According to r2SCAN, ScHf2N [No. 10] has a D_calc of 10.21 g/cm3, an energy above the lowest-energy combination of other phases of 12 meV/atom and a N(EF) of 0.35 per eV per atom.

At the r2SCAN level, Ba3Nb2O8 [No. 12] shows a D_calc of 5.33 g/cm3 and an atomisation energy per atom of 6.35 eV atom⁻¹.

At the r2SCAN level, Th5CdAlAs3 [No. 38] shows a D_calc of 9.09 g/cm3, an energy above the lowest-energy combination of other phases of 76 meV/atom, an atomisation energy per atom of 5.29 eV atom⁻¹ and a N(EF) of 0.78 per eV per atom.

According to r2SCAN+rVV10, Y2FeS5 [No. 1] has a D_calc of 4.21 g/cm3, an energy above the lowest-energy combination of other phases of 77 meV/atom, an atomisation energy per atom of 5.28 eV atom⁻¹ and a N(EF) of 0.08 per eV per atom.